First-principles data

[r²SCAN] GaSb in F-43m, Si on Ga's site at the Sb core of the 90° Shockley partial, Burgers vector 1/6⟨112⟩, line along ⟨110⟩, glide plane (111), core structure: glide set, with the double-period reconstruction, one defect per 17.3 Å of line: shortest interatomic distance from Si in the bulk crystal (charge state +1) = 2.63 Å, Löwdin charge of Si in the bulk, charge state +1 = 0.02 e